Simulation summary

orthorhombic Co1 Fe5 Pt4 [Cmmm, No. 65], on the lattice of Fe5CoNi4 by DFT-PBEsol (remark: doubtful) → net magnetic moment 1.34 μB per atom
rhombohedral Cd1 Pb1 S1 Te1 [R3m, No. 160], at 1 GPa by hybrid DFT (HSE06) → theoretical band gap 0.62 eV